Computed values

- rock-salt RbCl [Fm-3m], on the r2SCAN+rVV10 structure: r2SCAN+rVV10 with independent particles and G0W0's gap, at long wavelengths refractive index n 1.48, double refraction 0.000 [experiment: refractive index = 1.493 (β, at 589 nm)]